First-principles data

low-density non-crystalline InGaZnO4 (mass density 5.24 g/cm³), O atom (neighbours Ga at 1.87 Å (which has 4 O), Ga at 1.88 Å (4 O), Zn at 1.99 Å (4 O); 3.12 Å from the defect) at interstitial H (charge -1; as H on metal; nearest metals Ga at 1.5 Å, Zn at 2.7 Å, Ga at 2.8 Å, Ga at 3.0 Å and In at 3.0 Å) by r2SCAN (remark: not checked against measurements; a learned potential made the glass; usually not the lowest form at this charge; without the cell's charged background, about 0.2 eV higher per unit of positive charge; with the core hole its sign may differ) => initial-state O 1s core-level binding energy shift relative to the O average in the defect-free film 0.09 eV, initial-state contribution to the O 1s binding energy shift, referenced to the same atom with no defect present 0.70 eV